Calculated properties

With vdW-DF-cx, we obtain for Cu6TaTi2 (P6/mmm) (at 4.5 GPa) a near-Fermi-level density of states (DOS, window half-width ≈ 0.2 eV) of 0.481 states/eV per atom.

Calculations on In5Ni4 (I4/mmm) with r²SCAN yield a V/N of 17 A^3/atom.

With MACE-MPA-0 (machine-learned potential), we obtain for Cu2PbO2 (I41/amd) an E_form of -0.8 eV atom⁻¹.

Calculations on NiCo3Nb2Si6 (R3m) with MACE-MPA-0 (machine-learned potential) yield a compression modulus of 176 GPa.

With MS0, we obtain for RbTe (Pbam) a V/N of 41 A^3/atom.

Calculations on B2PSb (R3m) with GGA-PBEsol yield a V/N of 15 A^3/atom.

Calculations on AlLu3Te6 (R-3) with MACE-MPA-0 (machine-learned potential) (remark: without LO-TO splitting) yield a highest optical phonon frequency at Γ of 181 cm^-1.

Calculations on Zn3Ga2RuSc3 (P-62m) with r²SCAN-L yield a near-Fermi-level density of states (DOS, window half-width ≈ 0.2 eV) of 0.921 states/eV per atom.